AlGa3O8Zn2 (R-3m)
functional: r²SCAN+D4
mean electronic relative permittivity: 3.689
long-wavelength refractive index (mean over directions): 1.921
birefringence (extraordinary less ordinary index): -0.021

CaMg5N4 (C2)
functional: r²SCAN+D4
mean electronic relative permittivity: 5.637
long-wavelength refractive index (mean over directions): 2.374